* triclinic ordered PbSe0.25Te0.75 (P-1, No. 2): r2SCAN computed band gap 1.0 eV
* cubic NaBaHgBi (F-43m, No. 216): HSE12s computed widest gap near the Fermi level 0.948 eV, computed gap between filled and empty levels 0.948 eV